Simulation summary

Formula & Symmetry & System & Method & Remark & Result \\
\hline
Mg$_{11}$Cd$_{6}$InSe$_{6}$S$_{12}$ & P1 & - & DFT-r2SCAN & - & calculated band gap 0.8 eV \\
Ta13O33 & C2/m & - & DFT-r2SCAN & - & density 7.22 g/cm³; energy above the lowest-energy combination of other phases 30 meV atom⁻¹; cohesive energy E$_{c}$ 7.31 eV/atom; density of states at the Fermi energy 0.11 per eV per atom \\
Sc-Ru-Sn compound Sc$_{6}$RuSn$_{2}$ & P-62m & - & DFT-r2SCAN & - & net magnetization 0.1 μ_B/atom \\
NaCa15Ir8Ta8O48 & P1 & - & DFT-r2SCAN & the magnetic order is undecided & net magnetization 0.0 μ_B/atom \\
IrPt3Ge4 & P21/m & (016) surface & DFT-r2SCAN & perhaps lowered by a distortion & surface energy σ 1.4 J/m² \\
BaTi8NbGa26AlO5 & I4mm & - & DFT-r2SCAN & - & net magnetization 0.0 μ_B/atom \\
SrCaCuO$_{2}$I$_{2}$ & P4nc & - & r2SCAN+U+rVV10 & - & largest site-resolved magnetic moment 0.58 μB; net magnetization 0.00 T; energy gain of the FM state over the most stable alternative spin configuration -165 meV per magnetic atom \\
Nb2VO3 & P4/mmm & - & DFT-r2SCAN & - & V/N 12 Å^3/atom \\
Ru-Os compound RuOs$_{3}$ & Pmmn & - & DFT-r2SCAN & - & V/N 14 Å^3/atom \\
Cs$_{2}$K$_{2}$MgIn$_{2}$As$_{4}$ & Pccm & - & DFT-r2SCAN & - & calculated band gap 1.1 eV \\
Mg20Sb13 & R-3m & - & r2SCAN+rVV10 & - & Wulff-averaged surface energy 0.27 J/m²; fraction of the Wulff shape covered by the predominant {hkl} family 60 %; Wulff shape flatness 3.25; elongation of the Wulff shape 1; formation energy E$_{f}$ of 5 nm NPs -0.284 eV/atom \\
Ga$_{2}$TaSbO$_{8}$ & C2/c & - & DFT-HSE06 & - & calculated lowest direct bandgap 4.81 eV; calculated band-gap energy (incl. SOC) 4.81 eV \\
Ti$_{2}$Sb$_{3}$S$_{4}$(001) surface & P2$_{1}$/m & - & r2SCAN+D4 & - & workfunction 5.8 eV \\
HgZn$_{3}$S$_{4}$ (mercury zinc sulfide) & P6$_{3}$mc & - & DFT-HSE06 & - & calculated band gap 2.5 eV \\
Na2Ti2SbO3(PO4)3 & P-1 & - & DFT-HSE06 & - & calculated band gap 4.6 eV \\
Zn$_{3}$WN$_{4}$ (zinc tungsten nitride) & Pmn2$_{1}$ & - & DFT-r2SCAN & - & G 67 GPa; Young's modulus (Y) 176 GPa \\
KNaIr$_{4}$Zn$_{2}$Ge$_{4}$ & Pmma & - & r2SCAN+rVV10 & - & calculated band gap 0.0 eV \\
LiMnPd$_{14}$S$_{16}$ (lithium manganese palladium sulfide) & Cm & (100) surface plane & DFT-r2SCAN & - & surface energy σ 0.8 J/m² \\
Sr$_{11}$P$_{6}$O$_{2}$ & P-4m2 & - & DFT-r2SCAN & - & density 3.67 g/cm³; cohesive energy E$_{c}$ 4.00 eV/atom \\
Hg$_{2}$CdS$_{3}$ (mercury cadmium sulfide) & Cc & - & r2SCAN+rVV10 & - & density 6.64 g/cm³; energy above the lowest-energy combination of other phases 32 meV atom⁻¹; cohesive energy E$_{c}$ 2.40 eV/atom \\
BaDyAgSe$_{3}$ (barium dysprosium silver selenide) & Cmcm & - & DFT-HSE06 & 4f levels left out & calculated lowest direct bandgap 2.35 eV; calculated band-gap energy (incl. SOC) 1.97 eV \\
Cu$_{3}$Ta$_{7}$O$_{19}$ (copper tantalum oxide) & P6$_{3}$/m & - & DFT-PBEsol & - & G 44 GPa; Young's modulus (Y) 124 GPa \\
Bi$_{3}$CuO$_{5}$ (bismuth copper oxide) & P2$_{1}$/m & (001) surface plane & r2SCAN+U+rVV10 & - & surface energy σ 0.2 J/m² \\
KInHfTeSe$_{6}$ & P312 & - & r2SCAN+rVV10 & - & calculated lowest direct bandgap 1.52 eV \\